crystal & space group & functional & remark & heat of formation [eV/atom] \\
\hline
PtTa & No. 221 & GGA-PBEsol & - & -0.3 \\
Sc$_3$Y$_3$AsSe$_5$ & No. 8 & LDA & doubtful: it includes the strain energy of another functional's geometry & -1.8 \\
FeCo2Te4 & C2/m & PET-OMat-S (machine-learned potential) & - & -0.1 \\
PtPdSe3S & P1 & r²SCAN+D3(BJ) & - & -0.4 \\
Al$_8$IrNiFe$_6$ & No. 139 & BEEF-vdW & doubtful: it includes the strain energy of another functional's geometry & -0.5 \\
FePtO4 & Imm2 & HSE & - & -0.8 \\
Zn5CuSiO8 & Immm & r²SCAN & - & -1.7 \\
Ta$_2$WSi$_2$C$_5$ & No. 160 & r²SCAN & - & 0.1 \\
Pb$_3$Ba$_4$O$_{10}$ & No. 139 & SOGGA11 & doubtful: it includes the strain energy of another functional's geometry & -1.5 \\
CdMnGe$_2$As$_4$ & No. 82 & r²SCAN & - & -0.2 \\
OsS$_2$I$_{12}$ & No. 12 & LDA & doubtful: it includes the strain energy of another functional's geometry & -0.3 \\
ordered ReSi$_{0.5}$Ge$_{0.5}$ & No. 4 & AM05 & doubtful: it includes the strain energy of another functional's geometry & -0.1 \\